Computed values

Mg₂Pt₃Sb in R-3m, #166 was studied in DFT (r2SCAN), where its average Bader volume of Mg equals 6.6 Å3, its average Bader volume of Pt equals 25.2 Å3 and its average Bader volume of Sb equals 20.0 Å3. SrLa₈Co₂ in C2/m, #12 was studied in DFT (r2SCAN), where its La 5d electron count per atom (filled states) equals 2.4, its occupied La 5d band center relative to the Fermi level equals -1.19 eV, its La 4f electron count per atom (filled states) equals 0.1, its occupied La 4f band center relative to the Fermi level equals -1.19 eV, its Co 3d electron count per atom (filled states) equals 7.9 and its occupied Co 3d band center relative to the Fermi level equals -1.74 eV. Within r²SCAN + SOC, RaSrMgWO₆ in F-43m, #216 is found to have a magnitude of the valence-band spin splitting of 0.00 meV and a conduction-band spin splitting of 0.00 meV. Cr2TiS4 in C2/m was studied in hybrid DFT (HSE06), where its smallest principal electron effective mass equals 0.64 m₀, its largest principal electron effective mass equals 1.4 m₀, its electron DOS effective mass equals 2.1 m₀, its electron effective density of states (Nc) at 300 K equals 7.9e+19 cm⁻³, its hole mass equals 0.94 m₀ and its smallest eigenvalue of the hole effective mass tensor equals 0.58 m₀. L21 Co₂FeIn was studied in DFT (r2SCAN), where its saturation magnetisation μ_0M_s equals 1.22 T and its degree of spin polarisation at the Fermi energy equals -44 %. Within r²SCAN+rVV10, YScSe₃ in Imm2, #44 is found to have a Sc–Se nearest-neighbor distance of 2.70 angstrom and an Y–Se nearest-neighbor distance of 2.78 angstrom. Within DFT (r2SCAN), Y4AuS2 in Cmcm is found to have a stiffness coefficient c44 of 32.8 GPa, a stiffness coefficient c55 of 46.8 GPa and a stiffness coefficient c66 of 65.8 GPa. V₂FePt in P4/mmm, #123 was studied in DFT (r2SCAN), where its V 3d electron count per atom (filled states) equals 3.9, its occupied V 3d band center relative to the Fermi level equals -2.02 eV, its Fe 3d electron count per atom (filled states) equals 6.7, its occupied Fe 3d band center relative to the Fermi level equals -2.82 eV, its Pt 5d electron count per atom (filled states) equals 8.9 and its occupied Pt 5d band center relative to the Fermi level equals -4.43 eV.